Calculated properties

Compound & System & Functional & Remark & Result \\
\hline
gas-phase dissociative electron attachment e⁻ + MoCl4(OEt) → MoCl3(OEt)⁻ + Cl & - & PBE0-D3(BJ)//ωB97X-D3(BJ) & not checked against measurements & thermochemical threshold at 0 K 0.12 eV \\
bare NiSi(010), in the setting Pnma, whose b is the shortest axis & surface Ni atom (bonded to 4 Si, and to F of the adsorbate; 0.1 Å above the adsorbate-free surface's top heavy atom) beside intact adsorbed WF6, coverage 0.89 per nm² & RPBE ΔSCF on r2SCAN+rVV10 geometries & its lab check passed, but had no case like this; the thin slab distorts; the surface is metastable, as it has a lower form; partly dissociated, with a bond stretched by over 18%; its calibration, in a metal, may not carry over; at best metastable, as a reacted form is lower & Ni 2p3/2 BE (vs. EF, one-point calibration to experiment) 852.67 eV \\